DFT results

## Nb, (110) thin film, ~12 Å thick
DFT (PBE) results
work function Φ: 4.53 eV